Q: What does HSE06-D3(BJ)//r2SCAN+rVV10 give for the etch reaction SrF2(s) + HNMe2(g) → SrF(NMe2)(g) + HF(g) of bulk crystalline SrF2 in Fm-3m (remark: only r2SCAN+rVV10 has a lab check's verdict)?
A: The overall reaction energy per atom removed is 6.21 eV.

Task: estimate the ωB97X-D3(BJ) result for gaseous PtHMe(cod)⁻ (doublet, anion of: (1,5-cyclooctadiene)hydrido(methyl)platinum) (remark: the ion is at best metastable).
Answer: centre-to-ligand Pt–H distance 1.619 Å, shortest center-to-ligand Pt-C distance 2.101 Å, longest centre–ligand distance r_max(Pt–C) 2.197 Å, C–Pt–H interatomic angle 86 °, C-Pt-cod angle 137 degrees and H-Pt-cod angle 137 degrees